Simulation summary

Calculations on the C + Si system (two neutral atoms in free space) (screened-to-unscreened ratio of the internuclear potential, for the lowest state found) with scalar-relativistic r2SCAN (remark: not checked against measurements) yield a screening function at r = 0.3 Å of 0.228, a screening function at r = 0.35 Å of 0.185, a screening function at r = 0.4 Å of 0.150, a screening function at r = 0.45 Å of 0.122, a screening function at r = 0.5 Å of 0.100 and a screening function at r = 0.6 Å of 0.0692.
With ωB97M-V//ωB97X-D3(BJ), we obtain for the gas-phase dissociative electron attachment e⁻ + Bi(vinyl)3 → Bi(vinyl)2⁻ + C2H3 (remark: not checked against measurements) a thermochemical threshold at 0 K of 1.16 eV.
With ωB97M-V//ωB97X-D3(BJ), we obtain for gaseous ZrF(OH)2 (name: fluorodihydroxozirconium) a cation energy change on optimisation from the neutral molecule's geometry of -0.26 eV and an energy of the optimised anion relative to the vertically formed anion of -0.06 eV.
With r2SCAN with HSE06 band edges, we obtain for K at an interstitial site in monoclinic hafnium oxide [P2₁/c] (using elemental reference phases for the atomic chemical potentials) (remark: a lower state may be missing; not checked against measurements) a defect formation energy with E_F halfway between the VBM and CBM of 4.40 eV and a lowest-formation-energy charge state at midgap of 1 e.
With LAK on r2SCAN geometries, we obtain for an In atom (bonded to 6 O at 2.11 to 2.46 Å) in amorphous In-Zn oxide (In:Zn = 1:1) (defect-free, quenched sample 3) (remark: such values missed their lab check, which had only other elements; a learned potential made the glass) a QCC C_Q for In-115 of 219 MHz.
Calculations on the reaction Co(acac)3* + H* → Co(acac)2* + Hacac* on Co/Si-terminated CoSi(100) (Hacac: acetylacetone (enol), acac: acetylacetonate) with RPBE//rev-vdW-DF2 (remark: the saddle is only one stage's, and another may be higher; DFT didn't follow the whole path) yield a transition-state energy relative to the separately adsorbed reactants of 1.01 eV.
With RPBE on rescaled r2SCAN geometries, we obtain for a self-supporting film (orientation (111), thickness 0.54 nm) of rhodium silicide [P2₁3] (Rh-terminated upper face with the next Si layer 0.81 Å below the cut, dissimilar lower face, 8 atomic layers) (remark: this method missed its lab check on elements' work functions) a (Φ_top + Φ_bottom)/2 of 4.69 eV.
With r2SCAN molecular dynamics, we obtain for the recoil ejection of GeH2 from the surface of Si₀.₅Ge₀.₅(100)-(2×1):H surface (initially one H per dimer atom) with HCl added at a coverage of 3.3 nm⁻² (5.147 eV of recoil energy imparted along the outward normal to the entire GeH₂ moiety, attached via 2 Ge–Ge bonds with its Ge lying 3.37 Å beneath the topmost atom, 1.22 nm² simulation cell, 0 K, single run) a surface-normal KE of GeH₂ at 249.87 fs of 0.34 eV, a surface-normal KE of GeH₂ at 304.87 fs of 0.35 eV, a surface-normal KE of GeH₂ at 355.47 fs of 0.37 eV and a surface-normal KE of GeH₂ at 406.07 fs of 0.38 eV.
Calculations on TiHI₃* + H* → TiI₃* + H₂* on γ-TiAl(110) (Al termination) with optB88-vdW//rev-vdW-DF2 (remark: this method puts whole depositions too far uphill) yield an energy of reaction with all species adsorbed separately of 0.99 eV.
Calculations on amorphous indium gallium oxide (In:Ga = 2:1 in atomic ratio) with interstitial oxygen (charge -1, with O bonded to Ga at 1.88 Å, In at 2.17 Å) with r2SCAN (remark: a learned potential made the glass; a lower form of another sort isn't counted) yield a net atomic charge of that O from Bader analysis of -0.99 e.
Calculations on a Zn atom (bonded to 4 O at 1.86 to 2.05 Å) in low-density a-InGaZnO₄ (ρ = 5.24 g/cm³) (pristine structure from quench run 4) with r2SCAN (remark: such values missed their lab check; a learned potential made the glass) yield a nuclear quadrupole coupling constant C_Q of ⁶⁷Zn of -25.5 MHz and a η_Q of 0.04.
With RPBE//rev-vdW-DF2, we obtain for the surface reaction hfac(ads) + N₂H₄(ads) → Hhfac(ads) + NH₂NH(ads) on Ir(211) (Hhfac: hexafluoroacetylacetone (enol), hfac: hexafluoroacetylacetonate) a transition-state energy relative to the separately adsorbed reactants of 0.66 eV.
With transition-state theory with Eckart tunneling on ωB97M-V//ωB97X-D3(BJ), we obtain for the gas-phase reaction H2O + Si(CH3)(OSiH3)3 → CH4 + Si(OH)(OSiH3)3 (second reactant: a molecular model of a methyl; surface modeled: a low-k organosilicate) (remark: not checked against measurements) a log10 of the per-collision reaction probability at 100 °C in the high-pressure limit of -29.3, a log10 of the per-collision reaction probability at 200 °C in the high-pressure limit of -24.3, a log10 of the per-collision reaction probability at 300 °C in the high-pressure limit of -21.0 and a log10 of the per-collision reaction probability at 400 °C in the high-pressure limit of -18.6.
Calculations on the Cu(100) slab with a single N-for-Cu substitution at 1.8 Å depth (relaxed N position: off-site) with r2SCAN+rVV10 on rescaled rev-vdW-DF2 geometries (remark: the same calculation in rev-vdW-DF2 missed its lab check on pure metals) yield a formation energy of substitutional N at the Cu site relative to NH₃(g) − 3/2 H₂(g) and Cu(s) of 2.11 eV and an E_seg (vs. equivalent site 5.4 Å deep, negative when this site is preferred) of -1.60 eV.
With PBEsol on r2SCAN geometries, we obtain for substitutional La on the W site in amorphous W₂N (arithmetic mean over sites) (remark: not checked against measurements; a learned potential made the glass) an E_sub with μ_La and μ_W set to the bulk elements of 1.80 eV.
With rev-vdW-DF2//r2SCAN+rVV10, we obtain for the removal of one surface atom as RuO3(g) on bare Ru(101̄0) following oxygen adsorption, 13.1 × 10¹⁴ cm⁻² O added (0.92 nm² surface cell) (remark: not checked against measurements; an upper bound; r2SCAN+rVV10's magnetism here may be an artefact) an E_rem, lowest value among the sites found, any ligands sourced from the surface of 5.63 eV.